Computed values

| compound | symmetry | method | maximum on-site magnetic moment [μ_B] | saturation magnetisation μ_0M_s [T] | magnitude of the spin polarisation P at the Fermi energy [%] | ferromagnetic stabilization energy relative to the lowest competing magnetic order [meV per magnetic atom] |
|---|---|---|---|---|---|---|
| ScCoSn | Imm2 | DFT-r2SCAN | 1.56 | 0.00 | 0.0 | -17 |
| Np2Ir3Pb | P63/mmc, no. 194 | DFT-r2SCAN | 3.67 | 0.00 | 0.0 | -12.1 |